Calculated properties

compound	symmetry	functional	remark	highest phonon wavenumber at q = 0 (without LO–TO splitting) [cm⁻¹]
Cd1 Pb1 Se1 Te1	R3m, #160	PET-OMAD-S (machine-learned potential)	without LO-TO splitting	169